SCAN predicts that Zr$_{4}$Ta$_{2}$SiC$_{4}$ (C2/m, no. 12) (remark: doubtful: it includes the strain energy of another functional's geometry) has an E$_{mix}$ (ref. Zr$_{4}$Ta$_{2}$C$_{5}$ and Zr$_{4}$Ta$_{2}$Si$_{5}$, both C2/m) of 167.0 meV/atom.
DFT (r2SCAN) gives a (10$\bar{1}$1)-oriented Tl$_{2}$CrF$_{6}$ surface (P$\bar{3}$m1, no. 164) (10.4 Å thick film) a mean NN distance of 2.059 angstrom, a film thickness measured between the outermost atomic centers of 9.377 angstrom and a min. internuclear distance of 1.777 angstrom.
DFT (r2SCAN) predicts that a (110)-oriented CoPtNi$_{3}$Al$_{3}$ surface (P4mm, no. 99) (10.0 Å thick film) has a mean density of states in a window of roughly ±0.2 eV centred on E$_{F}$ of 0.621 states/eV per atom.
hybrid DFT (HSE06) gives Ir at the Si position in akimotoite (MgSiO$_{3}$) (R$\bar{3}$, no. 148) (1/14 substitution) (remark: doubtful: it includes the strain energy of another functional's geometry) a substitution energy E$_{sub}$ of 7.5 eV.
r2SCAN+SOC gives a (001)-oriented Nb$_{2}$Cu surface (P4/nmm, no. 129) (9.0 Å thick film) an E$_{vac}$ − E$_{F}$ of 3.6 eV.
DFT (r2SCAN) gives In at the Mg position (site 1 of 3) in Mg$_{3}$Cd$_{2}$HgTe$_{6}$ (Cm, no. 8) (1/9 substitution) an a of 17.09 angstrom, a length of lattice vector b of 4.639 angstrom, a cell parameter along the c axis of 11.00 angstrom, an average distance from the dopant site to its 4 nearest neighbors of 2.936 angstrom and a ΔV$_{atom}$/V$_{atom}$ of 1.270 %.
HISS gives the (100) surface of CaPbO3 (Pnma) (11.8 Å film) an EA of 5.3 eV.
DFT (PBEsol) predicts that a (11$\bar{2}$0) thin film of La$_{2}$PtPd (film thickness ~8 Å, {110}-oriented with respect to the parent cubic axes, Gd in place of the outermost La) has an E$_{vac}$ − E$_{F}$ of 3.6 eV.
hybrid DFT (HSE06) gives a (110) thin film of HfTa$_{2}$Mn$_{3}$ (with a thickness of about 9 Å) a theoretical energy band gap of 0.0 eV.
DFT (r2SCAN) predicts that Cd at the Ga position in Au$_{9}$Ga$_{2}$Bi (P6/mmm, no. 191) (1/6 substitution) has an a of 8.895 angstrom, a cell parameter along the c axis of 3.277 angstrom, an average distance from the dopant site to its 9 nearest neighbors of 2.800 angstrom and a ΔV$_{atom}$/V$_{atom}$ of 0.580 %.
SevenNet-0 (machine-learned potential) gives a (110)-oriented NpCl$_{4}$ surface (I4$_{1}$/amd, no. 141) (11.6 Å thick film) a surface energy γ of 0.1 J/m2.
BEEF-vdW predicts that As at the Se position (site 4 of 4) in AlSe (P6$_{3}$mc, no. 186) (1/24 substitution) has a theoretical largest gap near E$_{F}$ of 0.814 eV and a theoretical energy gap between occupied and unoccupied states of 0.000 eV.
WC predicts that P at the O position in BaIn$_{2}$O$_{4}$ (I4$_{1}$/amd, no. 141) (1/16 substitution) (remark: doubtful: it includes the strain energy of another functional's geometry) has a substitution energy E$_{sub}$ of 4.7 eV.
DFT (r2SCAN) predicts that Ru at the Ta position in rock-salt TaC (Fm$\bar{3}$m, no. 225) (1/16 substitution) has a mean density of states in a window of roughly ±0.4 eV centred on E$_{F}$ of 0.327 states/eV per atom.
DFT (r2SCAN) predicts that a (100)-oriented ordered Cd$_{0.2}$Hg$_{0.8}$S$_{0.2}$Se$_{0.8}$ surface (I$\bar{4}$m2, no. 119) (6.4 Å thick film) has an ionization potential (IP) of 5.6 eV.
DFT (r2SCAN) predicts that neutral interstitial Sb in LaYAsSb (R3m, no. 160) (28-atom supercell, elemental reference states) has an E$_{f}$ of 2.8 eV.
hybrid DFT (HSE06) predicts that a substitutional magnesium impurity at the mercury site in stannite-type Cu2HgSnTe4 (1 in 4) has a substitution energy E$_{sub}$ of -1.4 eV.
DFT (r2SCAN) gives a neutral Al interstitial in In7AlAs3Sb5 (P3m1) (48-atom cell, from the pure elements) (remark: doubtful) an E$_{f}$ of 2.0 eV.
HLE16 predicts that neutral interstitial K in K$_{2}$ZrF$_{6}$ (C2/c, no. 15) (54-atom simulation cell) has a total magnetization of the cell of 1 μB and a highest spin magnetic moment among all atomic sites of 0.780 μB.
SevenNet-0 (machine-learned potential) gives ordered Cd$_{0.8}$Zn$_{0.2}$Se$_{0.2}$Te$_{0.8}$ (R3m, no. 160) a Voigt–Reuss–Hill shear modulus of 10.26 GPa, an E$_{VRH}$ of 28.08 GPa, an elastic stiffness c11 of 49.66 GPa, an elastic stiffness c12 of 27.97 GPa, an elastic stiffness c13 of 27.01 GPa and an elastic stiffness c33 of 58.25 GPa.
r2SCAN+D3(BJ) predicts that the neutral Ru vacancy (12-fold site) in Zr$_{4}$Ru$_{7}$Si$_{6}$ (Im$\bar{3}$m, no. 229) (34-atom simulation cell) has a mean density of states in a window of roughly ±0.4 eV centred on E$_{F}$ of 0.558 states/eV per atom.
r2SCAN-L predicts that the neutral Rb vacancy (8-fold site) in Rb$_{2}$AgAsS$_{4}$ (P$\bar{1}$, no. 2) (32-atom supercell, elemental reference states) (remark: doubtful: it includes the strain energy of another functional's geometry) has an E$_{f}$ of 3.6 eV.
DFT-LDA gives a (110)-oriented NbNi surface (P4/mmm, no. 123) (7.6 Å thick film) an E$_{vac}$ − E$_{F}$ of 4.4 eV.
DFT (r2SCAN) gives a (10$\bar{1}$0)-oriented YPt$_{2}$Al surface (P6$_{3}$/mmc, no. 194) (11.2 Å thick film) a mean NN distance of 2.638 angstrom, a film thickness measured between the outermost atomic centers of 9.691 angstrom and a min. internuclear distance of 2.532 angstrom.